{"compound": "K4ZrCO6", "space_group": "#5", "system": "on the lattice of K4TiCO6", "method": "r²SCAN", "electron effective mass m* [mₑ]": 0.59}
{"compound": "InAlPSb", "space_group": "#25", "system": "+1.5% biaxial strain in the (010) plane", "method": "GGA-PBE", "strain-induced change in total energy [meV atom⁻¹]": 3.862, "average in-plane stress (tensile positive) [GPa]": 1.616}